First-principles data

When hydroxylated monoclinic HfO2(001), with 7.6 bridging OH per nm², after replacing 7.6 OH per nm² by Br (1.05 nm² cell) is calculated with r²SCAN+rVV10 (remark: from a provisional projection), the mean Br-Hf ICOHP (added Br bonded to 2 Hf) is -3.01 eV and the mean Br-Hf bond order ICOBI (added Br bonded to 2 Hf) is 0.52.